{"compound": "NH3-mediated Si–Ge bond hydrolysis in Si(GeH3)2(OH)–GeH3 (SiGe cluster model) in water", "system": "1 M etchant, 3 more waters treated explicitly, associative channel, distinct from the lowest-lying path found", "method": "ωB97M-V/C-PCM//B3LYP-D4", "remark": "this method missed its lab check; ωB97M-V's barriers for Ge and SiGe are far above those from measured etch rates", "Gibbs free energy barrier at 25 °C (largest rise from the reactants or any preceding minimum) [kJ mol⁻¹]": 59.7}
{"compound": "reaction Rh(hfac)(CO)2* → Rh(CO)2* + hfac* on Rh(111) precovered with 0.6 hfac per nm²", "system": "1.57 nm² cell, hfac: hexafluoroacetylacetonate", "method": "optB88-vdW//rev-vdW-DF2", "remark": "the same calculation in rev-vdW-DF2 missed its lab check on clean surfaces' barriers; the saddle is mainly another motion than the bond's breaking", "intrinsic activation energy of the surface step, from the adsorbed reactant [eV]": 0.87, "saddle-point energy with respect to the gaseous reactant [eV]": -2.47, "ΔΔE_TS (covered − clean, each vs. gas phase) [eV]": 0.05}